PET-OMAD-S (machine-learned potential) predicts that Al3 Cu3 Mo1 Nb1 [P4mm, No. 99] has an energy of formation of -0.05 eV per atom.

PET-OMat-S (machine-learned potential) predicts that SbTe2 [C2/m] has an energy of formation of -0.07 eV per atom.